Computed values

| Formula | Space group | Functional | Atomic volume [A^3/atom] |
|---|---|---|---|
| W2OsB | Pnma | GGA-PBE | 13 |
| Cd2BaP2 | P-3m1 | r2SCAN meta-GGA | 26 |